First-principles data

## Ga solute atom at the [001] symmetric tilt Σ5 (210) grain boundary in face-centred cubic Al, substitutional at an Al site 2.0 Å from the GB plane, one solute per 0.89 nm²
r2SCAN results
remark: this method missed its lab check
E_seg vs. substitutional solute in bulk Al (E_seg < 0: segregation favored): -0.17 eV